DFT results

## Au2Ga3Al (space group P4/mmm), (102) surface
r²SCAN results
specific surface energy: 0.9 J m⁻²

## Al2VO4 (space group P4122), (001) surface
r²SCAN+U results
remark: may be polar
specific surface energy: 1.9 J m⁻²